Ag24CuF48Sr7 [Cmm2] | r²SCAN (remark: the magnetic order is undecided) | maximum local moment m_max 0.70 μB | magnetization 0.06 T
FeGdMg11O36Si11 [P1] | r²SCAN (remark: the magnetic order is undecided) | maximum local moment m_max 6.80 μB | magnetization 0.05 T | energetic preference for ferromagnetism over the lowest-lying alternative ordering -4 meV per magnetic atom